Calculated properties

## InGa3AsSb3 in Cm
PET-MAD-S 1.6 (machine-learned potential) results
formation energy: 0.03 eV/atom